DFT (PBEsol) run on Ga2AgCuS2Se2 [P1] finished: lowest zone-center optical phonon frequency (negative if imaginary) = 47.56 cm-1
MACE-MPA-0 (machine-learned potential) run on TiS [P63/mmc], -2.4% isotropic strain within the (10-10) plane finished: lowest zone-center optical phonon frequency (negative if imaginary) = 211.2 cm-1
MACE-MPA-0 (machine-learned potential) run on PbCsSbBr6 [P312] finished: lowest zone-center optical phonon frequency (negative if imaginary) = 13.34 cm-1
DFT (PBEsol) run on CdMgH2O2F2 [Pm] finished: lowest zone-center optical phonon frequency (negative if imaginary) = 105.5 cm-1, orientationally averaged electronic relative permittivity εr,∞ = 2.803, mean long-wavelength refractive index = 1.674
BEEF-vdW run on HgGeSb2 [R-3m] finished: lowest zone-center optical phonon frequency (negative if imaginary) = 55.70 cm-1
DFT (PBEsol) run on CaSr2Te3 [P-3m1] finished: lowest zone-center optical phonon frequency (negative if imaginary) = 66.17 cm-1, orientationally averaged electronic relative permittivity εr,∞ = 6.458, mean coefficient of linear thermal expansion at T = 300 K = 15.19 10⁻⁶/K, linear thermal expansivity normal to the c-axis at 300 K = 15.31 10⁻⁶/K, αc at 300 K = 14.94 10⁻⁶/K, average Grüneisen parameter at 300 K = 1.442
r2SCAN+rVV10 run on r-BN [R3m], at 3 GPa finished: lowest zone-center optical phonon frequency (negative if imaginary) = 747.4 cm-1, orientation-averaged phonon thermal conductivity at 300 K for isotopically pure material = 403.0 W/mK
GFN1-xTB (tight binding) run on Ti6O [P-31m], -2% uniaxial deformation along [11-20] finished: lowest zone-center optical phonon frequency (negative if imaginary) = 155.5 cm-1
DFT (r2SCAN) run on TlYGeCl6 [P312], cell parameters taken from YTlGeBr6 finished: lowest zone-center optical phonon frequency (negative if imaginary) = -51.21 cm-1, orientationally averaged electronic relative permittivity εr,∞ = 3.049, mean long-wavelength refractive index = 1.746, signed birefringence (nε − nω) = -0.128
MACE-MPA-0 (machine-learned potential) run on Ca2AuGa3 [Cm], -1.6% uniaxial strain along [001] finished: lowest zone-center optical phonon frequency (negative if imaginary) = 58.15 cm-1
SevenNet-l3i5+D3(BJ) (machine-learned potential) run on BiSbAlS4I [Cm] finished: lowest zone-center optical phonon frequency (negative if imaginary) = 40.48 cm-1
WC run on Al2SrC2 [P-3m1] finished: lowest zone-center optical phonon frequency (negative if imaginary) = 144.3 cm-1
hybrid DFT (HSE06) run on Sn4Cu [Ccce] finished: lowest zone-center optical phonon frequency (negative if imaginary) = 34.30 cm-1
r2SCAN+D3(BJ) run on Sb2OSeS [P1] finished: lowest zone-center optical phonon frequency (negative if imaginary) = 39.64 cm-1
DFT (PBEsol) run on Zn2La2AsSbO2 [P4mm], +2.4% isotropic strain within the (001) plane finished: lowest zone-center optical phonon frequency (negative if imaginary) = 48.48 cm-1
PET-OMat-S (machine-learned potential) run on Ga2AlBN4 [P3m1] finished: lowest zone-center optical phonon frequency (negative if imaginary) = 112.9 cm-1
DFT (PBEsol) run on Cd5S4Se [Imm2] finished: lowest zone-center optical phonon frequency (negative if imaginary) = 36.44 cm-1, isotropic average of the lattice thermal conductivity tensor at 300 K = 8.870 W/mK, orientation-averaged phonon thermal conductivity at 300 K for isotopically pure material = 9.104 W/mK
DFT (PBEsol) run on Y2MgF8 [C2/m], -1.5% uniaxial deformation along [010] finished: lowest zone-center optical phonon frequency (negative if imaginary) = 106.8 cm-1, orientationally averaged electronic relative permittivity εr,∞ = 2.388, mean long-wavelength refractive index = 1.545
hybrid DFT (HSE06) run on NiPtAg2O4 [P2/m], -1.5% uniaxial strain along [010] finished: lowest zone-center optical phonon frequency (negative if imaginary) = 24.33 cm-1
DFT (r2SCAN) run on cubic GaFeMn2, -1% isotropic strain within the (001) plane finished: lowest zone-center optical phonon frequency (negative if imaginary) = 193.1 cm-1
hybrid DFT (HSE06) run on YScZn2 [P4/mmm] finished: lowest zone-center optical phonon frequency (negative if imaginary) = 122.2 cm-1
PET-OMAD-S (machine-learned potential) run on AgPS [Pnma], -2.4% isotropic strain within the (001) plane finished: lowest zone-center optical phonon frequency (negative if imaginary) = 31.84 cm-1
PET-MAD-S 1.6 (machine-learned potential) run on Cu2Te2Se [C2/m], cell parameters taken from Ag2Te2Se finished: lowest zone-center optical phonon frequency (negative if imaginary) = -104.2 cm-1
DFT (PBEsol) run on YKPo2 [P63/mmc] finished: lowest zone-center optical phonon frequency (negative if imaginary) = 23.21 cm-1, orientationally averaged electronic relative permittivity εr,∞ = 8.190, mean long-wavelength refractive index = 2.862, signed birefringence (nε − nω) = -0.526
DFT (PBEsol) run on Ga3PAs2 [P63mc] finished: lowest zone-center optical phonon frequency (negative if imaginary) = 39.22 cm-1, isotropic average of the lattice thermal conductivity tensor at 300 K = 28.83 W/mK, lattice thermal conductivity perpendicular to the c axis at 300 K = 32.15 W/mK, lattice thermal conductivity parallel to c (300 K) = 22.18 W/mK, orientation-averaged phonon thermal conductivity at 300 K for isotopically pure material = 29.43 W/mK
DFT (PBEsol) run on Li2Be2PSb [P4mm] finished: lowest zone-center optical phonon frequency (negative if imaginary) = 100.8 cm-1
DFT (PBEsol) run on Ga2Pt3Mn [P-3m1] (remark: not the ground state) finished: lowest zone-center optical phonon frequency (negative if imaginary) = 68.32 cm-1
DFT (PBEsol) run on ZnMg3Si2O8 [R-3m] finished: lowest zone-center optical phonon frequency (negative if imaginary) = 136.6 cm-1, orientationally averaged electronic relative permittivity εr,∞ = 3.346, isotropic average of the lattice thermal conductivity tensor at 300 K = 13.35 W/mK, lattice thermal conductivity perpendicular to the c axis at 300 K = 12.76 W/mK, lattice thermal conductivity parallel to c (300 K) = 14.55 W/mK, orientation-averaged phonon thermal conductivity at 300 K for isotopically pure material = 13.67 W/mK
DFT (PBEsol) run on ZnCdMgTe3 [Imm2] finished: lowest zone-center optical phonon frequency (negative if imaginary) = 36.21 cm-1
DFT (PBEsol) run on LaCuSnS3 [P21/m], -1% biaxial strain in the (001) plane finished: lowest zone-center optical phonon frequency (negative if imaginary) = 42.71 cm-1, orientationally averaged electronic relative permittivity εr,∞ = 9.594, mean long-wavelength refractive index = 3.098
DFT (PBEsol) run on Zn3CdSe4 [P-4m2] finished: lowest zone-center optical phonon frequency (negative if imaginary) = 43.81 cm-1, isotropic average of the lattice thermal conductivity tensor at 300 K = 7.529 W/mK, lattice thermal conductivity perpendicular to the c axis at 300 K = 8.176 W/mK, lattice thermal conductivity parallel to c (300 K) = 6.235 W/mK, orientation-averaged phonon thermal conductivity at 300 K for isotopically pure material = 7.751 W/mK
r2SCAN+D3(BJ) run on Ga2ZnSiO6 [P-3m1] finished: lowest zone-center optical phonon frequency (negative if imaginary) = 43.49 cm-1